Calculations on antisite Se on the Zn sublattice (Se_{Zn}) in Zn2SeS [P-4m2] with r²SCAN with HSE06 band edges yield a luminescence band width at 300 K for capture of a hole by the defect with charge -1 of 0.57 eV.
Calculations on substitutional Co on the Ca site (Co_{Ca}) in CaAu2O4 [I41/a] with r²SCAN with HSE06 band edges yield a N_unpaired (q = +1) of 4 and a N_unpaired (q = 0) of 3.